Formula & Case & Method & Remark & Result \\
\hline
formation of CHOH* and O* from HCOOH* on the Ir(211) slab with EtCp preadsorbed at a surface density of 1.6 nm⁻² & 1.82 nm² cell & harmonic transition-state theory on optB88-vdW//rev-vdW-DF2 & the same calculation in rev-vdW-DF2 missed its lab check on clean surfaces' barriers; any barrier to entering the layer is left out & log10 of the reaction probability per collision from the gas (300 °C, if the layer doesn't block it) -0.4 \\
reaction Ru(CH2CHCH2)2(cod)* → Ru(cyclo[CCH2CH2CHCHCH2CH2CH])(CH2CHCH2)2* + H* on Ru(0001) precovered with 1.9 CH2CHCH2 per nm² & 1.59 nm² cell, cod: 1,5-cyclooctadiene & harmonic transition-state theory on RPBE//rev-vdW-DF2 & the barrier may be too high, as the path starts above the reactants' lowest state; any barrier to entering the layer is left out; may be too fast, as any rise to the separated fragments isn't counted & log10 of the reaction probability per collision from the gas (300 °C, if the layer doesn't block it) -30.1 \\
reaction RhCp(CO)2* → Rh(CO)2* + (Cp)* on Rh(211) precovered with 1.7 (Cp) per nm² & 1.78 nm² cell & harmonic transition-state theory on optB88-vdW//rev-vdW-DF2 & the same calculation in rev-vdW-DF2 missed its lab check on clean surfaces' barriers; the layer rearranges into a higher form than its reference, and a lower one may exist; the search may have missed a lower arrangement of the layer; may be too fast, as any rise to the separated fragments isn't counted & log10 of the reaction probability per collision from the gas (300 °C, if the layer doesn't block it) 0.0 \\
the reaction (CH3)2NNH2* → CH3N(CH2)NH2* + H* on Mo(110) precovered with 5.3 Br per nm² & 1.12 nm² cell & harmonic transition-state theory on rev-vdW-DF2 & this method missed its lab check on clean surfaces' barriers; any barrier to entering the layer is left out; may be too fast, as any rise to the separated fragments isn't counted & log10 of the reaction probability per collision from the gas (300 °C, if the layer doesn't block it) -0.3 \\
SiH₃N(CH₃)₂* → SiH₂N(CH₃)₂* + H* on Co/Si-terminated CoSi(100) with 3.4 preadsorbed CO per nm² & 1.17 nm² cell & harmonic transition-state theory on RPBE//rev-vdW-DF2 & may be too fast, as any rise to the separated fragments isn't counted & log10 of the reaction probability per collision from the gas (300 °C, if the layer doesn't block it) -0.1 \\
reaction Si₂Cl₆* → 2 SiCl₃* on Si-terminated NbSi₂(10-12) precovered with 3.3 N(CH₃)₂ per nm² & 1.53 nm² cell & harmonic transition-state theory on optB88-vdW//rev-vdW-DF2 & the same calculation in rev-vdW-DF2 missed its lab check on clean surfaces' barriers; the surface itself rearranges; the layer rearranges into a higher form than its reference, and a lower one may exist; the search may have missed a lower arrangement of the layer; a lower path, on which other bonds change too, may exist; only an estimate, as no saddle converged; may be too fast, as any rise to the separated fragments isn't counted & log10 of the reaction probability per collision from the gas (300 °C, if the layer doesn't block it) -16.3 \\
Si₃H₈* → SiH₃SiH₂SiH₂* + H* on Si-terminated C54-TiSi₂(111) with preadsorbed CH₃ at 10.3 nm⁻² & 1.36 nm² cell & harmonic transition-state theory on r2SCAN+rVV10//rev-vdW-DF2 & the same calculation in rev-vdW-DF2 missed its lab check on clean surfaces' barriers; the layer has a lower arrangement that the search missed; the surface itself rearranges; the layer rearranges into a lower form than its reference; may include a further rebuilding of the surface; the barrier may be too low, as DFT didn't follow the whole path & log10 of the reaction probability per collision from the gas (300 °C, if the layer doesn't block it) -16.0 \\
reaction Al(CH3CH(CH2)CH3)3* → Al(CH3CH(CH2)CH3)2* + CH3CH(CH2)CH3* on Al-terminated RuAl(100) precovered with 1.9 (EtCp) per nm² & 1.61 nm² cell & harmonic transition-state theory on RPBE//rev-vdW-DF2 & counts from the reactant's rearranged layer; the top may be too high, as its layer is in a higher form than the reactant's; the search may have missed a lower arrangement of the layer; any barrier to entering the layer is left out; may be too fast, as any rise to the separated fragments isn't counted & log10 of the reaction probability per collision from the gas (300 °C, if the layer doesn't block it) -28.1 \\
reaction Al(CH3)2Cl* → Al(CH3)Cl* + CH3* on Al-terminated γ-TiAl(110) precovered with 17.5 Al per nm² & 1.37 nm² cell & harmonic transition-state theory on RPBE//rev-vdW-DF2 & the barrier may be too high, as the path starts above the reactants' lowest state; may be too fast, as any rise to the separated fragments isn't counted & log10 of the reaction probability per collision from the gas (300 °C) -7.9 \\
the reaction Cu(dmap)2* → Cu(CH3N(CH3)CH2C(CH3)O)(dmap)* + H* on Al-terminated θ-CuAl2(001) precovered with 2.7 C2H5 per nm² & 1.83 nm² cell, dmap: 1-dimethylamino-2-propoxide & harmonic transition-state theory on r2SCAN+rVV10//rev-vdW-DF2 & the same calculation in rev-vdW-DF2 missed its lab check on clean surfaces' barriers; may be too fast, as any rise to the separated fragments isn't counted; further bonds break past the saddle & log10 of the reaction probability per collision from the gas (300 °C, if the layer doesn't block it) 0.0 \\
the reaction AlI3* → AlI2* + I* on Al-terminated Al3Ta(110) precovered with 8.6 Cl per nm² & 1.4 nm² cell & harmonic transition-state theory on r2SCAN+rVV10//rev-vdW-DF2 & the same calculation in rev-vdW-DF2 missed its lab check on clean surfaces' barriers; the layer has a lower arrangement that the search missed; the surface itself rearranges; counts from the reactant's rearranged layer; may include a further rebuilding of the surface; may be too fast, as any rise to the separated fragments isn't counted & log10 of the reaction probability per collision from the gas (300 °C, if the layer doesn't block it) -9.6 \\
the reaction SiH3N(CH3)2* → N(CH3)2* + SiH3* on Si-terminated CoSi2(111) precovered with 4.0 (Cp) per nm² & 1.49 nm² cell & harmonic transition-state theory on optB88-vdW//rev-vdW-DF2 & the same calculation in rev-vdW-DF2 missed its lab check on clean surfaces' barriers; the layer has a lower arrangement that the search missed; the barrier may be too high, as the path starts above the reactants' lowest state; the barrier may be too low, as DFT didn't follow the whole path; may be too fast, as any rise to the separated fragments isn't counted & log10 of the reaction probability per collision from the gas (300 °C, if the layer doesn't block it) -20.2 \\